Computed values

DFT (PBEsol) run on PtCo2GeSi2 (space group No. 38) finished: ΔHf = -0.39 eV/atom
r2SCAN meta-GGA run on Fe6PtPd (space group Cm) finished: V/N = 13.1 Å³ per atom
PBEsol+DMFT run on TiIrO3 (space group No. 166) finished: maximum long-time d-shell magnetic moment in the paramagnetic phase = 1.018 Bohr magnetons, maximum instantaneous local moment of a d shell = 1.550 Bohr magnetons, quasiparticle mass enhancement = 2.572
HISS run on PbFe4As10O22 (space group P-1), +1% biaxial strain in the (001) plane (remark: not the ground state) finished: magnetization M = 0.54 μB/atom
PET-OMat-S (machine-learned potential) run on VSnS3Se (space group No. 46), under biaxial strain of -1% in the (001) plane finished: strain energy = 0.798 meV/atom, mean in-plane stress σ∥ (positive = tensile) = -0.574 GPa
r2SCAN meta-GGA run on MoPt2Al4 (space group No. 166), with the lattice vectors of CrPt2Al4 finished: stiffness matrix element C33 = 296.4 GPa, stiffness matrix element C44 = 73.40 GPa, Poisson's ratio from the Hill-averaged bulk and shear moduli = 0.314, vL (polycrystal) = 5.607 km/s, vt (polycrystal) = 2.920 km/s, θD from the mean sound velocity = 391.8 K
MACE-MPA-0 (machine-learned potential) run on Ru5Ni2Ge4 (space group No. 156) finished: G_VRH = 38.96 GPa, Young's modulus E in the Hill approximation = 110.2 GPa, stiffness matrix element C11 = 297.1 GPa, stiffness matrix element C12 = 216.6 GPa, stiffness matrix element C13 = 161.4 GPa, stiffness matrix element C33 = 280.6 GPa
DFT (PBEsol) run on AlB2-type TaB2 (space group P6/mmm) finished: stiffness matrix element C33 = 480.0 GPa, stiffness matrix element C44 = 222.7 GPa, Poisson's ratio from the Hill-averaged bulk and shear moduli = 0.229, vL (polycrystal) = 6.950 km/s, vt (polycrystal) = 4.119 km/s, θD from the mean sound velocity = 652.2 K [measured: Debye temperature = 452 K (calorimetric, low-temperature heat capacity)]
rev-vdW-DF2 run on Ag2SnCl6 (space group No. 148) finished: effective mass of electrons = 0.53 m₀
PET-MAD-S 1.6 (machine-learned potential) run on WRh3 (space group Pm-3m) finished: bulk modulus B = 257 GPa
DFT-LDA run on Na2AlGaS4 (space group No. 5) finished: effective mass of electrons = 0.42 m₀
r2SCAN meta-GGA run on Ga7AlN8 (space group Cm) finished: effective mass of electrons = 0.20 m₀
PET-OMat-S (machine-learned potential) run on TiFe6Ge4Si2 (space group P6/mmm), -1.5% uniaxial strain along [1-100] finished: V/N = 12.8 Å³ per atom
SevenNet-0 (machine-learned potential) run on PtCo3Si8 (space group No. 65) finished: bulk modulus B = 149 GPa
HSE06 hybrid DFT run on Nb2Co2GaBi (space group I-42d) finished: theoretical bandgap energy = 1.33 eV
DFT (PBEsol) run on In3AlSb4 (space group No. 15) finished: mass density = 6.807 g/cc, nearest-neighbor distance averaged over all atoms = 2.916 Å, lattice parameter a = 14.43 Å, lattice parameter b = 8.548 Å, c-axis lattice parameter = 7.178 Å, cell angle beta (conventional cell) = 108.8 degrees
HSE06+D3 run on C2H4N2Se2 (space group No. 14), 1 GPa finished: effective mass of electrons = 1.29 m₀
r2SCAN meta-GGA run on Ta4RhSi (space group No. 97) finished: average DOS within approximately ±0.2 eV of the Fermi level = 0.792 states/eV per atom, G_VRH = 93.25 GPa, Young's modulus E in the Hill approximation = 246.7 GPa, stiffness matrix element C11 = 334.6 GPa, stiffness matrix element C12 = 202.2 GPa, stiffness matrix element C13 = 162.2 GPa
DFT (PBEsol) run on SrLa2Cu3Ag3 (space group No. 189), -0.8% strain applied along the [11-20] axis finished: V/N = 22.3 Å³ per atom
HSE06 hybrid DFT run on BaCaZn2 (space group No. 160) finished: theoretical bandgap energy = 0.00 eV
DFT (PBEsol) run on Cr5Ir (space group No. 123) finished: magnetization M = 0.11 μB/atom
AM05 run on Fe5Pb (space group No. 164) finished: average DOS within approximately ±0.2 eV of the Fermi level = 0.695 states/eV per atom, spin polarization near the Fermi level = -31.86 %, largest on-site spin moment = 2.569 Bohr magnetons
PBE0 run on In3AlP2Sb2 (space group Amm2), -2% uniaxial strain along [100] finished: theoretical minimum vertical band gap = 1.292 eV
MACE-MPA-0 (machine-learned potential) run on Ti3PtAu2 (space group No. 123) finished: stiffness matrix element C11 = 136.6 GPa, stiffness matrix element C12 = 160.6 GPa, stiffness matrix element C13 = 125.5 GPa, stiffness matrix element C33 = 115.0 GPa, stiffness matrix element C44 = 55.66 GPa
optB88-vdW run on NiPdSn2S6 (space group No. 8), with the lattice vectors of PdPtSn2S6 finished: effective mass of electrons = 0.48 m₀
HSE06+D3(BJ) run on C10H10Cl2CdN6O2 (space group No. 2) (remark: doubtful) finished: hole effective mass mh* harmonically averaged over directions = 2.463 m₀
rVV10 run on C4H10Br2CuN10 (space group No. 2), 4 GPa finished: magnetization M = 0.04 μB/atom
DFT (PBEsol) run on double perovskite NaLa2TaO6, [010], [001] shear strain component = +3% (remark: doubtful) finished: effective mass of electrons = 2.46 m₀
MACE-MPA-0 (machine-learned potential) run on Zn2AgGaSe4 (space group No. 38) (remark: without LO-TO splitting) finished: maximum zone-center phonon frequency (no LO-TO splitting) = 239 cm-1
DD-RSH-CAM run on Ge2O3H2 (space group No. 148) finished: theoretical minimum vertical band gap = 9.193 eV, median optical excitation energy = 14.87 eV
HISS+SOC run on Nb8Ni3Au (space group No. 12) finished: average DOS within approximately ±0.4 eV of the Fermi level = 0.555 states/eV per atom
HSE06 hybrid DFT run on ZrCu2Ga (space group No. 194) (remark: doubtful: it includes the strain energy of another functional's geometry) finished: ΔHf = -0.35 eV/atom